First-principles data

Crystal & System & Method & r$_{min}$(Ag–As), charge state q = -1 [Å] & off-centre displacement of the Ag atom at charge -1 [Å] & r$_{min}$(Ag–As), charge state q = -2 [Å] & off-centre displacement of the Ag atom at charge -2 [Å] \\
\hline
luzonite-type Ga$_{0.75}$Al$_{0.25}$As & Ag at the Al position, an ordered alloy & DFT (r2SCAN) & 2.52 & 0.02 & 2.51 & 0.01 \\